Task: estimate the DFT-r2SCAN result for Al3BAs2P2 (space group Cm).
Answer: longitudinal sound speed in the polycrystalline material 7.233 km/s, polycrystalline transverse sound velocity 4.237 km/s and elastic-constant Debye temperature TD 521.3 K

Task: estimate the DFT-PBEsol result for a neutral Zn monovacancy (V_Zn) (next to 1 Au, 1 Sr and 12 Zn) in intermetallic SrAuZn₁₁ (space group #2) (26 atoms/cell).
Answer: N(E) within ~0.4 eV of EF 0.339 states/eV per atom

Task: estimate the DFT-r2SCAN result for Ag4Sc4CdIn3Al4 (space group Immm).
Answer: average distance d_avg from Cd to the 12 nearest atoms 2.999 Å

Q: What does PBEsol+U give for melilite-type Be₂Nd₂SiO₇?
A: The maximum site-projected spin moment is 2.843 μ_B.

Task: estimate the DFT (LDA) result for substitutional Sb on the S site (Sb_S) in rhodium tin sulfide (RhSnS) (space group #2) (1 of 12 replaced) (remark: doubtful: it includes the strain energy of another functional's geometry).
Answer: energy of substitution 1.4 eV

Task: estimate the r²SCAN+D3(BJ)-ATM result for Nb substituting for Ta in Mg3TaPd4 (space group P4/mmm) (1 in 4) (remark: doubtful: it includes the strain energy of another functional's geometry).
Answer: energy of substitution -0.1 eV

Q: What does DFT-HSE06 give for the (101) surface of Sc5Cu4Al (space group P4/mmm) (12.6 Å film) (remark: doubtful: it includes the strain energy of another functional's geometry)?
A: The surface energy γ is 1.6 J/m^2.

Q: What does DFT-r2SCAN give for a (101) slab of ordered W₀.₁Mo₀.₉ (space group #123) (9.2 Å thick layer)?
A: The workfunction is 3.8 eV.

Q: What does DFT-PBEsol give for substitutional P on the N site (P_N) in lithium uranium nitride (Li₂UN₂) (space group #164) (1 of 18 replaced)?
A: The N(E) within ~0.4 eV of EF is 0.857 states/eV per atom, the spin polarisation near the Fermi level is 52.55 %, the total spin moment ms of the cell is 15.11 μ_B and the maximum site-projected spin moment is 1.284 μ_B.

Q: What does DFT-PBEsol give for substitutional Cr on the Cu site (Cr_Cu) in strontium copper fluoride (SrCuF₄) (space group #140) (1 of 4 replaced) (remark: doubtful: the moment doesn't fit the electron count, so bands are partly filled on this k-mesh)?
A: The total spin moment ms of the cell is 6.358 μ_B and the maximum site-projected spin moment is 2.943 μ_B.

Q: What does DFT-r2SCAN give for a neutral Cu vacancy in K2CuP (space group Cmcm) (32-atom cell, from the pure elements)?
A: The E_f is 1.4 eV.

Q: What does DFT-PBEsol give for lanthanum silver oxide (LaAgO) (space group #129)?
A: The stiffness matrix element C44 is 12.41 GPa, the Hill-averaged Poisson ratio is 0.344, the longitudinal sound speed in the polycrystalline material is 3.723 km/s, the polycrystalline transverse sound velocity is 1.814 km/s and the elastic-constant Debye temperature TD is 221.6 K.

Task: estimate the DFT-HSE06 result for LiAuHg₄In₂S₈ (space group #6).
Answer: formation enthalpy -0.5 eV atom⁻¹

Q: What does DFT-r2SCAN give for a neutral C-on-N antisite in NbMo3C2N2 (space group P-6m2) (32-atom cell, from the pure elements)?
A: The E_f is 1.5 eV.

Task: estimate the PET-OMat-S (machine-learned potential) result for Ca4As2BrI (space group R-3m).
Answer: volume 30 Å³ per atom

Task: estimate the DFT-r2SCAN result for the (100) surface of SrHfIr2Al (space group I-4m2) (8.5 Å film).
Answer: mean nearest-neighbour (NN) spacing 2.650 Å, slab thickness between the outermost nuclei 6.452 Å and shortest interatomic distance d_min 2.472 Å

Q: What does r²SCAN+rVV10 give for LiAgMn2TiSe6 (space group P312) (remark: doubtful: it includes the strain energy of another functional's geometry)?
A: The energy relative to the composition-weighted average of Ag₂Mn₂TiSe₆ and Li₂Mn₂TiSe₆ in their P3̄1m forms is -5.728 meV atom⁻¹.

Task: estimate the DFT-HSE06 result for a (100)-oriented film of rubidium nickel oxide (Rb₃NiO₂) (about 9 Å thick, with cesium in place of the outermost rubidium).
Answer: ionization potential (IP) 2.2 eV

Task: estimate the DFT-PBEsol result for a (010) slab of Y₆P₅As (space group #12) (6.0 Å thick layer).
Answer: workfunction 3.8 eV

Task: estimate the DFT-r2SCAN result for Al₄Te₃SSe₂ (space group #8).
Answer: hole effective mass (harmonic mean over directions) 0.353 m0, VRH shear modulus G 10.88 GPa, Hill Young's modulus EH 28.48 GPa, energy relative to the composition-weighted average of Al₂S₂Se and Al₂Te₂Se in their I41md forms 10.51 meV atom⁻¹, Hill-averaged Poisson ratio 0.308 and longitudinal sound speed in the polycrystalline material 3.328 km/s

Q: What does HISS+SOC give for chalcopyrite CdSnAs2 (space group I-42d) (remark: doubtful)?
A: The calculated largest energy gap near the Fermi level is 0.523 eV and the calculated E_LUMO − E_HOMO is 0.523 eV.
Measurements on CdSnAs2 (I-42d) find a band gap of 0.26 eV (chalcopyrite, 298 K).

Q: What does DFT-HSE06 give for substitutional Te on the S site (Te_S) (site 1 of 3) in wurtzstannite Cu₂ZnSnS₄ (1 of 16 replaced) (remark: doubtful)?
A: The calculated largest energy gap near the Fermi level is 1.052 eV.

Task: estimate the optB86b-vdW+SOC result for substitutional Mn on the Si site (Mn_Si) in beta-MoSi₂ (space group #180) (1 of 18 replaced) (remark: doubtful: the moment doesn't fit the electron count, so bands are partly filled on this k-mesh).
Answer: total spin moment ms of the cell 3.7 μ_B, maximum site-projected spin moment 3.116 μ_B and largest orbital moment magnitude on any atom 0.034 μ_B

Q: What does DFT-r2SCAN give for a neutral Se monovacancy (V_Se) (site 2 of 3) in Pb₇Se₃Te₄ (space group #8) (42 atoms/cell)?
A: The average displacement of first-nearest-neighbor atoms away from the defect site is -0.109 Å and the largest atomic shift in the host crystal is 0.342 Å.